crystal, space group, case, functional, remark, result
Zn4SeS3, P-43m, "S and Se on each other's sites, charge: 0", r2SCAN meta-GGA, -, ΔE for site exchange of a nearby atom pair -0.03 eV
PdSeO3, P21/m, interstitial O, r²SCAN+rVV10 with HSE06 band edges, further charges may be stable, "PL FWHM (300 K, electron capture, initial charge -1) 0.41 eV"
monoclinic ZrO2, P21/c, Ge on Zr's site next to N on O's site, HSE06 hybrid DFT, the host may rearrange around Ge_Zr–N_O(+7); Ge_Zr–N_O(+7) may not be converged, total magnetisation (charge state +7) 0 μB
InGaZnO4, P2/m, "nearest-neighbor V_In–Zn_Ga pair, ordered mixed crystal", HSE06 hybrid DFT, the host may rearrange around Zn_Ga–v_In(-1); Zn_Ga–v_In can rearrange into a lower defect; the host may rearrange around v_In(0), complex binding energy for Zn_Ga^{-1} + V_In^{0} -> (Zn_Ga-V_In)^{-1} (energy released on pairing) 0.31 eV
orthorhombic Ca2Ge, -, "neutral V_Ca center, Wyckoff position 4c at (0.15, 0.25, 0.58), Ca-rich limit", r2SCAN meta-GGA, -, formation energy of the unrelaxed defect 2.95 eV; total moment difference (final − initial) 0.0 μB
TlYbS2(0001) surface, R-3m, "terminated by a half-occupied layer of Tl, with S beneath", r2SCAN meta-GGA, -, "surface relaxation Δz of the outer Tl atoms (relative to the slab center, outward positive) -0.38 angstrom"
MgGa2SnAs4(001) surface, I-42m, "terminated by a half-occupied layer of Ga, with 2 As beneath", r²SCAN+rVV10, -, specific surface energy 0.9 J/m2
Ba2Nb2O7, Cmc21, "O vacancy, site 4a at 0 0.3 0.21", r²SCAN with HSE06 band edges, further charges may be stable, no. of unpaired electrons for defect charge +2 0.00; no. of unpaired electrons for defect charge +1 1
In2GaAs3, I-4m2, "(100) surface, ending in In2GaAs3 over In2GaAs3, from the bulk band edges", r²SCAN+rVV10, -, electron affinity 4.8 eV
BGO (Bi4Ge3O12), -, V_Ge center, r²SCAN with HSE06 band edges, -, (+4/+3) CTL above the VBM 0.13 eV; (+4/+3) CTL below the CBM 4.83 eV; (+3/+1) CTL above the VBM 1.39 eV; (+3/+1) CTL below the CBM 3.57 eV; (+1/0) CTL above the VBM 1.52 eV; (+1/0) CTL below the CBM 3.43 eV
Au4Ga3(110) surface, I4/mmm, "Au4Ga3-terminated, with Au4Ga3 beneath", r2SCAN meta-GGA, -, "surface relaxation Δz of the outer Au atoms (relative to the slab center, outward positive) 0.03 angstrom"
wurtzite BeSe, P63mc, "Br_Se center, growth conditions most conducive to defect formation", r²SCAN with HSE06 band edges, -, defect formation energy at mid-gap 1.36 eV
Nb2C, Pnma, Bi as a dilute alloying solute, r2SCAN meta-GGA, it replaces Nb; with a chemical potential of -0.29 eV for the replaced atom, ΔH_sol (elemental solute reference) 4.00 eV
Sr9Cu2Zn4O14, C2/m, "V_Sr center, Wyckoff position 4i (0.19, 0, 0.07), at the chemical potential limit that most favours the defect", r²SCAN with HSE06 band edges, further charges may be stable, defect formation energy at mid-gap 1.90 eV
sulvanite Cu3NbSe4(100) surface, -, "terminated by a half-occupied layer of Cu, with 2 Se beneath", r2SCAN meta-GGA, -, lowest empty surface level below the bottom of the conduction band 0.12 eV; average surface stress (f_xx + f_yy)/2 (positive in tension) 0.0 N/m
YPt3B(100) surface, P4mm, "YPt-terminated, with Pt2B beneath", r2SCAN meta-GGA, -, vacuum work function 3.6 eV